First-principles data

compound  space group  method  result
Sr2RhPtZn6  Fm-3m  r²SCAN  Vzz at the Sr nucleus 0.00 ×10²¹ V/m²; Vzz at the Rh nucleus 0.00 ×10²¹ V/m²; Vzz at the Pt nucleus 0.00 ×10²¹ V/m²; Vzz at the Zn nucleus -13.8 ×10²¹ V/m²; EFG asymmetry parameter η at the Zn site 0.00; magnitude of the Zn quadrupole coupling constant 40.8 MHz
LaCe2Cu4Si4  Immm  r²SCAN  Vzz at the La nucleus 4.59 ×10²¹ V/m²; EFG asymmetry parameter η at the La site 0.41; magnitude of the La quadrupole coupling constant 22.9 MHz; highest La NQR frequency 4.81 MHz
Sr3InAlO6  R-3c  r²SCAN  Vzz at the O nucleus 3.57 ×10²¹ V/m²; EFG asymmetry parameter η at the O site 0.72; magnitude of the O quadrupole coupling constant 2.21 MHz; highest O NQR frequency 0.612 MHz
Na2Ag3Zn  R-3m  r²SCAN  Vzz at the Zn nucleus -6.13 ×10²¹ V/m²; EFG asymmetry parameter η at the Zn site 0.00; magnitude of the Zn quadrupole coupling constant 18.1 MHz; highest Zn NQR frequency 5.43 MHz
NaCeCdCl6  P-31c  r²SCAN+U  Vzz at the Cl nucleus -6.16 ×10²¹ V/m²; EFG asymmetry parameter η at the Cl site 0.88; magnitude of the Cl quadrupole coupling constant 12.2 MHz; highest Cl NQR frequency 6.83 MHz
Ti3VMn2  P4/mmm  r²SCAN  Vzz at the V nucleus 1.61 ×10²¹ V/m²; EFG asymmetry parameter η at the V site 0.00; magnitude of the V quadrupole coupling constant 2.02 MHz; highest V NQR frequency 0.434 MHz; Vzz at the Mn nucleus -1.43 ×10²¹ V/m²; EFG asymmetry parameter η at the Mn site 0.00
W3O7F  Cmmm  r²SCAN+U  Vzz at the F nucleus 15.7 ×10²¹ V/m²; EFG asymmetry parameter η at the F site 0.03
Zr3NiRhIrAl3  P-6  r²SCAN  Vzz at the Zr nucleus 5.54 ×10²¹ V/m²; EFG asymmetry parameter η at the Zr site 0.41; magnitude of the Zr quadrupole coupling constant 23.6 MHz; highest Zr NQR frequency 6.86 MHz; Vzz at the Ni nucleus 2.66 ×10²¹ V/m²; EFG asymmetry parameter η at the Ni site 0.00
AuIn8Sn2  C2/m  r²SCAN  Vzz at the Sn nucleus -5.60 ×10²¹ V/m²; EFG asymmetry parameter η at the Sn site 0.66
RaB4S7  Pmn21  r²SCAN  Vzz at the Ra nucleus 5.43 ×10²¹ V/m²; EFG asymmetry parameter η at the Ra site 0.68
LaBi2RuO8  Cmmm  r²SCAN  Vzz at the La nucleus 16.5 ×10²¹ V/m²; EFG asymmetry parameter η at the La site 0.16; magnitude of the La quadrupole coupling constant 82.3 MHz; highest La NQR frequency 17.6 MHz; Vzz at the Bi nucleus -30.7 ×10²¹ V/m²; EFG asymmetry parameter η at the Bi site 0.67
Sc14HfIn  P4/mmm  r²SCAN  Vzz at the Hf nucleus 1.12 ×10²¹ V/m²; EFG asymmetry parameter η at the Hf site 0.00; magnitude of the Hf quadrupole coupling constant 91.2 MHz; highest Hf NQR frequency 19.5 MHz; Vzz at the In nucleus 0.11 ×10²¹ V/m²; EFG asymmetry parameter η at the In site 0.00
K2PuHfS4  P2/m  r²SCAN  Vzz at the Hf nucleus -8.29 ×10²¹ V/m²; EFG asymmetry parameter η at the Hf site 0.20; magnitude of the Hf quadrupole coupling constant 675 MHz; highest Hf NQR frequency 144 MHz
Na2MnGeF6  R3  r²SCAN+U  Vzz at the Mn nucleus 0.03 ×10²¹ V/m²; EFG asymmetry parameter η at the Mn site 0.00; magnitude of the Mn quadrupole coupling constant 0.238 MHz; highest Mn NQR frequency 0.071 MHz; Vzz at the Ge nucleus -1.40 ×10²¹ V/m²; EFG asymmetry parameter η at the Ge site 0.00
BaLa2Ni9  R-3m  r²SCAN  Vzz at the Ba nucleus 14.2 ×10²¹ V/m²; EFG asymmetry parameter η at the Ba site 0.00; magnitude of the Ba quadrupole coupling constant 81.1 MHz; highest Ba NQR frequency 40.6 MHz; Vzz at the La nucleus 1.45 ×10²¹ V/m²; EFG asymmetry parameter η at the La site 0.00
BaSr2Ag2Sn2  R-3m  r²SCAN  Vzz at the Ba nucleus -0.16 ×10²¹ V/m²; EFG asymmetry parameter η at the Ba site 0.00; magnitude of the Ba quadrupole coupling constant 0.899 MHz; highest Ba NQR frequency 0.449 MHz; Vzz at the Sr nucleus 3.02 ×10²¹ V/m²; EFG asymmetry parameter η at the Sr site 0.00